{"compound": "amorphous phase of In-Ga-Zn-O with 3:1:2 cation stoichiometry", "system": "O atom (bonded to 3 In and 1 Zn; 3.05 Å from the defect) at an O vacancy (charge 0; the missing O was bonded to 3 In; nearest metals In at 1.3 Å, In at 1.9 Å, In at 2.6 Å, In at 3.6 Å and Zn at 3.8 Å)", "method": "LAK on r²SCAN geometries", "remark": "such values missed their lab check; a learned potential made the glass", "quadrupole coupling C_Q of ¹⁷O [MHz]": -1.48}
{"compound": "InGaZnO4 (amorphous, quench rate = 270 K/ps)", "system": "O atom (bonded to 1 In and 2 Ga; 2.48 Å from the defect) at interstitial H (charge -1; as a hydroxyl; nearest metals Ga at 2.5 Å, Ga at 2.6 Å, Zn at 2.6 Å, Ga at 2.8 Å and Zn at 2.9 Å)", "method": "HSE06 on r²SCAN geometries", "remark": "such values missed their lab check; a learned potential made the glass; it may ionize in a larger cell; metals trap two of the electrons, and in HSE06 such forms are almost never as stable as charge +1", "quadrupole coupling C_Q of ¹⁷O [MHz]": 5.18}
{"compound": "amorphous Ga2O3", "system": "O atom (bonded to 3 Ga; 3.56 Å from the defect) at an O vacancy holding one H (charge +1; as H on metal; the missing O was bonded to 3 Ga; nearest metals Ga at 1.7 Å, Ga at 1.8 Å, Ga at 2.4 Å, Ga at 3.0 Å and Ga at 3.1 Å)", "method": "r2SCAN", "remark": "such values missed their lab check; a learned potential made the glass; includes a lasting rearrangement of the glass", "quadrupole coupling C_Q of ¹⁷O [MHz]": 5.46, "field-gradient asymmetry η": 0.25}
{"compound": "amorphous phase of In-Ga-Zn-O with 1:1:4 cation stoichiometry", "system": "O atom (bonded to 1 Ga and 3 Zn; 3.97 Å from the defect) at interstitial H (charge +1; as a hydroxyl; nearest metals Zn at 2.3 Å, Zn at 2.4 Å, Zn at 2.4 Å, In at 2.5 Å and Zn at 2.6 Å)", "method": "r2SCAN", "remark": "such values missed their lab check; a learned potential made the glass; includes a lasting rearrangement of the glass", "quadrupole coupling C_Q of ¹⁷O [MHz]": 2.12, "field-gradient asymmetry η": 0.74}
{"compound": "amorphous phase of In-Ga-Zn-O with 1:1:2 cation stoichiometry", "system": "O atom (bonded to 2 In and 1 Zn; 3.49 Å from the defect) at an O vacancy holding one H (charge -1; as H on metal; the missing O was bonded to 1 In, 1 Ga and 2 Zn; nearest metals In at 1.7 Å, In at 2.1 Å, Zn at 2.2 Å, Ga at 2.7 Å and Zn at 3.2 Å)", "method": "r2SCAN", "remark": "such values missed their lab check; a learned potential made the glass; metals trap two of the electrons, and in HSE06 such forms are almost never as stable as charge +1; includes a lasting rearrangement of the glass", "quadrupole coupling C_Q of ¹⁷O [MHz]": 2.78, "field-gradient asymmetry η": 0.08}
{"compound": "amorphous In-Ga-Zn oxide (In:Ga:Zn = 1:3:2)", "system": "O atom (bonded to 2 Ga and 1 Zn; 2.49 Å from the defect) at an O vacancy holding one H (charge -1; as H on metal; the missing O was bonded to 2 Ga and 1 Zn; nearest metals Zn at 1.2 Å, Ga at 1.8 Å, Ga at 2.2 Å, Zn at 3.1 Å and Zn at 3.6 Å)", "method": "LAK on r²SCAN geometries", "remark": "such values missed their lab check; a learned potential made the glass; metals trap two of the electrons, and in HSE06 such forms are almost never as stable as charge +1; includes a lasting rearrangement of the glass", "quadrupole coupling C_Q of ¹⁷O [MHz]": 5.57}
{"compound": "Ga-Zn-O in the amorphous phase (Ga:Zn at. ratio 1:2)", "system": "O atom (bonded to 1 Ga and 3 Zn; 3.09 Å from the defect) at interstitial H (charge +1; as a hydroxyl; nearest metals Zn at 2.5 Å, Zn at 2.5 Å, Zn at 2.7 Å, Zn at 2.9 Å and Zn at 3.2 Å)", "method": "r2SCAN", "remark": "such values missed their lab check; a learned potential made the glass; includes a lasting rearrangement of the glass", "quadrupole coupling C_Q of ¹⁷O [MHz]": 2.04, "field-gradient asymmetry η": 0.40}
{"compound": "amorphous In2O3", "system": "O atom (bonded to 4 In; 3.00 Å from the defect) at interstitial H (charge +1; as a hydroxyl; nearest metals In at 2.4 Å, In at 2.4 Å, In at 2.8 Å, In at 2.9 Å and In at 3.3 Å)", "method": "HSE06 on r²SCAN geometries", "remark": "such values missed their lab check; a learned potential made the glass", "quadrupole coupling C_Q of ¹⁷O [MHz]": 2.87}
{"compound": "amorphous phase of In-Ga-Zn-O with 2:1:1 cation stoichiometry", "system": "O atom (bonded to 2 Ga and 1 Zn; 3.11 Å from the defect) at an O vacancy (charge +2; the missing O was bonded to 2 In and 1 Ga; nearest metals In at 2.2 Å, Ga at 2.9 Å, Zn at 3.2 Å, In at 3.4 Å and Ga at 3.8 Å)", "method": "HSE06 on r²SCAN geometries", "remark": "such values missed their lab check; a learned potential made the glass", "quadrupole coupling C_Q of ¹⁷O [MHz]": 4.32}
{"compound": "In-Zn-O in the amorphous phase (In:Zn at. ratio 1:1)", "system": "O atom (bonded to 2 In and 1 Zn; 3.76 Å from the defect) at an O vacancy holding two H (charge +2; as one H on metal and a hydroxyl; the missing O was bonded to 4 In; nearest metals In at 1.9 Å, In at 2.2 Å, In at 2.3 Å, In at 2.3 Å and Zn at 3.5 Å)", "method": "HSE06 on r²SCAN geometries", "remark": "such values missed their lab check; a learned potential made the glass", "quadrupole coupling C_Q of ¹⁷O [MHz]": -3.26}
{"compound": "amorphous phase of In-Ga-Zn-O with 1:3:6 cation stoichiometry", "system": "O atom (bonded to 3 Ga and 1 Zn at 1.83 to 2.11 Å), defect-free, quenched sample 2", "method": "r²SCAN with semicore states", "remark": "such values missed their lab check; a learned potential made the glass", "quadrupole coupling C_Q of ¹⁷O [MHz]": 2.78}